Calculated properties

V_N in a TiN(111)/m-HfO2(001)/TiN(111) stack, electrode site coordinated to 6 Ti, 1.1 Å in from interface 1, density per area 6.3×10¹³ cm⁻²
functional: r2SCAN
remark: one site in one model
shortest Ti–Ti interatomic distance across the vacancy: 2.93 Å